compound & space group & system & method & remark & result & experiment \\
\hline
YSi3 & I4/mmm & Sn substituting for Si (site 2 of 2), 1 in 24 & HISS & - & density of states N(E) averaged over approximately E$_F$ ± 0.4 eV 0.291 states/eV per atom & - \\
Sc4Ir3Ag & R-3m & - & LDA & - & density of states N(E) averaged over approximately E$_F$ ± 0.2 eV 0.494 states/eV per atom & - \\
MoIr$_5$ (110) surface & C2/m, monoclinic & d$_{slab}$ = 10.4 Å & r²SCAN & - & surface energy 3.3 J/m² & - \\
Fe$_3$PdPtNi$_2$ & P$\bar{1}$, triclinic & - & EAM (force field) & - & V/N 12 Å3/atom & - \\
Hf$_2$Ta$_3$Ge$_4$ & P2$_1$/c, monoclinic & Ge-site Zn (ZnGe) (next to 1 Ge, 4 Hf and 4 Ta), 1 out of 16 & GGA-PBEsol & - & density of states N(E) averaged over approximately E$_F$ ± 0.4 eV 0.306 states/eV per atom & - \\
inverse spinel CuGa$_2$O$_4$ & Imma, orthorhombic & - & HSE & - & calculated widest DOS gap near the Fermi level E$_F$ 3.062 eV; calculated ε(lowest unoccupied) − ε(highest occupied) 3.062 eV; maximum spin magnetic moment on a single atom 0.767 Bohr magnetons & CuGa2O4 (amorphous): optical gap 3.59 eV (film, as-deposited by RF sputtering, not crystallized, Tauc plot) \\
CoCu$_4$Al$_5$ (100) surface & C2/m, monoclinic & d$_{slab}$ = 15.0 Å & WC & - & density of states N(E) averaged over approximately E$_F$ ± 0.2 eV 0.410 states/eV per atom & - \\
MnCo2Bi3S6 & C2/m & - & PET-OMat-S (machine-learned potential) & - & polycrystalline shear wave velocity 1.885 km/s; θ$_D$ from the mean sound velocity 230.9 K & - \\
ordered Cd$_{0.375}$Hg$_{0.5}$Zn$_{0.125}$S & Pm, monoclinic & Cd-site Ag (AgCd) (site 3 of 3), 1 out of 6 & HSE & - & calculated widest DOS gap near the Fermi level E$_F$ 1.163 eV; calculated ε(lowest unoccupied) − ε(highest occupied) 0.000 eV & - \\
SrCaI4 & P2/m & sheet, 2 layers & PBEsol+D3 & - & electron affinity 2.9 eV & - \\
CdZn$_2$S$_3$ (11$\bar{2}$0) surface & R3m, rhombohedral & d$_{slab}$ = 5.8 Å & HSE & - & electron affinity 3.4 eV & - \\
Ca$_6$AgGa$_5$ & Cmmm, orthorhombic & - & EV93 & - & density of states N(E) averaged over approximately E$_F$ ± 0.4 eV 0.483 states/eV per atom & - \\
thortveitite-type Sc$_2$Ge$_2$O$_7$ & - & Sc-site Pb (PbSc), 1 out of 6 & SOGGA11 & doubtful: it includes the strain energy of another functional's geometry & substitution energy E$_{sub}$ 7.0 eV & - \\
Ag$_2$V$_2$TiS$_6$ (010) surface & C2/m, monoclinic & d$_{slab}$ = 9.9 Å & GGA-PBEsol & - & density of states N(E) averaged over approximately E$_F$ ± 0.2 eV 0.416 states/eV per atom & - \\
Fr$_4$TeO$_5$ & I4, tetragonal & Te-site vanadium, 1 out of 4 & r²SCAN & - & total spin moment per cell 1 Bohr magnetons & - \\
HCuOF & P2$_1$/c, monoclinic & Cu-site Ag (AgCu), 1 out of 8 & SevenNet-0 (machine-learned potential) & - & substitution energy E$_{sub}$ 1.0 eV & - \\